First-principles data

According to r²SCAN, model 2 of the a-SiO2/a-InGaZnO4 interface with a nearby O vacancy and added H (in the amorphous SiO2, 1.7 Å away from interface 1) (remark: one site in one model; shallow levels aren't counted; the passivant doesn't stay bonded at the defect; includes a wider rearrangement of the stack) has a stable charge across the gap of amorphous InGaZnO4 of 3 e.
At the HSE level, defect complex of an oxygen vacancy and an added hydrogen atom near the a-Al2O3/a-InGaZnO4 heterointerface (in the amorphous Al2O3, 2.0 Å away from interface 2) (remark: one site in one model; shallow levels aren't counted; the passivant doesn't stay bonded at the defect; a nearby site is lower; a lower state of another sort isn't counted; includes a wider rearrangement of the stack) shows a stable charge across the gap of amorphous InGaZnO4 of 3 e.